PBEsol run on InSe, isolated sheet, +2.4% in-plane uniaxial strain perpendicular to the shortest lattice vector, other dimensions fixed finished: electron effective mass m* = 0.17 m₀